DFT results

1. omega-hafnium: DFT-r2SCAN plasma frequency 3.54 eV, √⟨v_F²⟩ 4.02 ×10⁵ m/s, product of resistivity and mean free path 16.7 ×10⁻¹⁶ Ω m², lowest plasma frequency ω$_p$ 3.40 eV, maximum Drude plasma frequency 3.60 eV, figure of merit ρλ along the optimal transport axis 15.9 ×10⁻¹⁶ Ω m²
2. triclinic FeAl$_2$(PO$_4$)$_3$ (P1): r2SCAN+U second-order elastic constant C$_{11}$ 37.0 GPa, second-order elastic constant C$_{12}$ -2.6 GPa, second-order elastic constant C$_{13}$ 3.3 GPa, second-order elastic constant C$_{22}$ 32.0 GPa, second-order elastic constant C$_{23}$ -2.6 GPa, second-order elastic constant C$_{33}$ 36.7 GPa
3. NiCoSe4 (C2/m): r2SCAN+rVV10 enthalpy of formation -0.3 eV atom⁻¹
4. La4MgIn3 (I4/mmm): DFT-r2SCAN reflectance trough wavelength 620 nm, dip reflectance 55 %
5. orthorhombic VWMo$_6$ (Cmmm): DFT-r2SCAN g(E$_F$) 0.47 per eV per atom
6. orthorhombic FeRhPd$_2$Pt$_2$ (Pmc2$_1$): DFT-r2SCAN Fe local moment 3.52 μB, Rh local moment 0.57 μB
7. rhombohedral Sc$_2$MgZn$_{16}$ (R3m): DFT-r2SCAN average Bader charge of Sc 1.52 e, average Bader charge of Mg 1.54 e, average Bader charge of Zn -0.29 e
8. rhombohedral CaLa$_3$Al$_8$ (R3m): DFT-r2SCAN lightness in the CIE L*a*b* color space 83, CIELAB a* -1, CIELAB b* 2, C* (CIELAB color) 2
9. Cu2AuIn4 (R-3m): DFT-r2SCAN reflectance trough wavelength 610 nm, dip reflectance 75 %
10. trigonal InHfNbO$_6$ (P$\bar{3}$1c): DFT-HSE06 calculated bandgap 4.2 eV
11. orthorhombic MgPd$_5$Pt$_2$ (Pbam): DFT-r2SCAN mean atoms-in-molecules (AIM) basin volume for Mg 5.1 Å³, mean atoms-in-molecules (AIM) basin volume for Pd 15.6 Å³, mean atoms-in-molecules (AIM) basin volume for Pt 18.6 Å³
12. rhombohedral LuSF (R$\bar{3}$m): DFT-r2SCAN ∂E$_g$/∂p -30.9 meV/GPa, calculated V(dE_g/dV) 2.78 eV, calculated rate of change of the minimum vertical gap with the natural logarithm of volume 2.30 eV, bulk modulus under hydrostatic loading 90.1 GPa